Calculated properties

Within r2SCAN meta-GGA, a Ta atom occupying a Hf lattice site in o-hafnium(IV) oxide [Pca21] (overall spin moment 0 μB when the defect charge is +1, 1 μB when it is 0) is found to have a total mass-weighted distortion ΔQ (+1/0) of 1.52 amu^½ Å and a max. atomic displacement, +1/0 of 0.12 Å.